Computed values

Formula & Case & Method & Remark & Transition-state energy relative to the gas-phase reactant [eV] \\
\hline
CH$_{3}$OH* → CH$_{3}$O* + H* step on the (0001) facet of Ru precovered with 1.3 DMPD per nm² & 1.59 nm² cell, dmpd: 2,4-dimethylpentadienyl & rev-vdW-DF2 & this method missed its lab check on clean surfaces' barriers; any barrier to entering the layer is left out & -0.10 \\
conversion of adsorbed Rh(acac)3 into adsorbed Rh(CH$_{3}$C(O)CHC(CH$_{2}$)O)(acac)2 plus adsorbed H on Rh(111) covered beforehand with 3.2 C$_{2}$H$_{5}$ per nm² & 1.57 nm² cell, acac: acetylacetonate & optB88-vdW//rev-vdW-DF2 & the same calculation in rev-vdW-DF2 missed its lab check on clean surfaces' barriers; any barrier to entering the layer is left out & -1.23 \\
the reaction CH3OH* → CH3O* + H* on Mo(110) precovered with 6.2 I per nm² & 1.12 nm² cell & optB88-vdW//rev-vdW-DF2 & the same calculation in rev-vdW-DF2 missed its lab check on clean surfaces' barriers; any barrier to entering the layer is left out & -0.16 \\
reaction Ir(MeCp)(cod)* → Ir(cyclo[CCH2CH2CHCHCH2CH2CH])(MeCp)* + H* on Ir(111) precovered with 7.4 O per nm² & 1.61 nm² cell, cod: 1,5-cyclooctadiene & rev-vdW-DF2 & this method missed its lab check on clean surfaces' barriers; any barrier to entering the layer is left out & 0.01 \\